{"formula": "Sc4Zr2Al2SiC", "sg": "I4/mmm", "case": "-3.6% uniaxial strain along [100], other dimensions held", "xc": "DFT-LDA", "density of electronic states g(E) within roughly 0.2 eV on either side of the Fermi level [states/eV per atom]": 0.473}
{"formula": "MgPb4S5", "sg": "No. 79", "xc": "r²SCAN", "directional harmonic mean hole mass ⟨1/m_h*⟩⁻¹ [m_0]": 0.338}
{"formula": "Cu5Ge", "sg": "No. 12", "case": "under biaxial strain of -3.6% in the (100) plane", "xc": "r²SCAN", "remark": "doubtful", "strain energy E_s [meV per atom]": 25.81}
{"formula": "VBr2Cl", "sg": "Ama2", "case": "on the lattice of TiBr2Cl", "xc": "HSE", "maximum local spin moment [Bohr magnetons]": 1.849}
{"formula": "ordered Ge0.5Si2.5N4", "sg": "No. 82", "xc": "GGA-PBEsol", "lattice constant a [Å]": 6.500, "cell parameter along the c axis [Å]": 6.546, "crystallographic density D_x [g/cm³]": 3.904, "⟨d_NN⟩ [Å]": 1.750}
{"formula": "rhombohedral AlBiO3", "case": "under biaxial strain of -0.5% in the (11-20) plane", "xc": "GGA-PBEsol", "strain energy E_s [meV per atom]": 0.606, "average in-plane stress (tensile positive) [GPa]": -1.405}
{"formula": "Mn6NiBi2", "sg": "P-62m", "xc": "GGA-PBEsol", "remark": "not the ground state", "formation energy per atom [eV/atom]": 0.5}
{"formula": "ZnSc2SnO6", "sg": "R3", "xc": "QSGW", "calculated band gap [eV]": 6.1}
{"formula": "Al2Ag5Y", "sg": "No. 139", "xc": "PET-OMat-S (machine-learned potential)", "volume per atom [Å³ per atom]": 19}
{"formula": "Ga3N2As", "sg": "No. 155", "xc": "rVV10", "formation energy per atom [eV/atom]": 0.0}
{"formula": "NbMnCdZnO6", "sg": "No. 1", "case": "AFM, alternating (100) planes", "xc": "HISS", "maximum local spin moment [Bohr magnetons]": 3.466, "energy relative to the FM-initialized state [meV per Mn atom]": -0.21}
{"formula": "Sn2InTe4", "sg": "P2/m", "xc": "r²SCAN", "K_0 [GPa]": 35}